Calculated properties

scalar-relativistic CCSD(T) run on hydrogen–boron neutral-atom pair in isolation, lowest-energy spin-unrestricted solution found (remark: unlike r2SCAN's) finished: net number of unpaired spins (0.2 Å apart) = 0.00
r2SCAN+rVV10 run on wurtzite AlN with 12.5% B and 12.5% Gd on the cation sublattice, unstressed single-domain crystal, disorder represented by a single Al₃₆B₆Gd₆N₄₈ quasirandom cell (remark: not checked against measurements) finished: elastic constant C11 = 288 GPa, elastic constant C12 = 126 GPa, elastic constant C13 = 121 GPa, elastic constant C33 = 289 GPa, elastic constant C44 = 84 GPa
rev-vdW-DF2 run on CH₂CCHC(CH₂)OH_ad → CH₂CCHC(CH₂)O_ad + H_ad on PtSi (011) (Si-terminated, axes b < a < c) (remark: this method missed its lab check; the barrier may be too low, as DFT didn't follow the whole path) finished: activation barrier from the adsorbed reactant = 0.47 eV, energy of the transition state relative to the gas-phase reactant = -2.54 eV
ωB97M-V//ωB97X-D3(BJ) run on gaseous Mo(acac)2⁻, rearranged, anion of: bis(acetylacetonato)molybdenum (remark: a ground state's spin is unsure) finished: ground-state spin multiplicity = 4
HSE run on c-elemental silicon, Cl(Si) center, charge +2, spin 1/2, about C2v symmetry, nucleus: Si with 4 Si at 2.35 to 2.37 Å, 3.54 Å from the atom with the most spin, mean of 2 alike (remark: the isotropic part lacks core polarization) finished: principal ²⁹Si hyperfine value (smallest in size) = -13.7 MHz, principal ²⁹Si hyperfine value (middle in size) = -15.0 MHz, principal ²⁹Si hyperfine value (largest in size) = -17.3 MHz
r2SCAN+rVV10 run on pristine ruthenium (0001) substrate, surface Ru atom (bonded to 9 Ru, and to Sn of the adsorbate; level with the adsorbate-free surface's top heavy atom; one of 2 alike) beside reacted SnCl4 (split into Sn (on Ru) and 4 × Cl (on Ru)), adsorption density 0.99 nm⁻² (remark: other products may be lower) finished: shortest bond length Ru-Ru = 2.58 Å, longest bond length Ru-Ru = 2.78 Å, bond length Ru-Sn (to the adsorbate) = 2.64 Å
r2SCAN on HSE06 geometries run on 4H-carborundum (P6₃mc), P(Si)–Cᵢ complex, 4H, q = +1, S = 1, Si(h) site, approx. Cs symmetry (remark: such values missed their lab check; not corrected for spin contamination) finished: zero-field splitting D (spin-spin part only) = 1974 MHz, size of the zero-field splitting E (spin-spin part only) = 180 MHz
r2SCAN+rVV10 run on F/InP(110) with 5.4 F atoms nm⁻² adsorbed on the originally clean surface, periodic surface cell, 1.47 nm² in area (remark: a rebuilt layer, which a real surface needn't reach) finished: mean Bader charge (added F bonded to 1 P) = -0.82 e, mean F-P bond length (added F bonded to 1 P) = 1.571 Å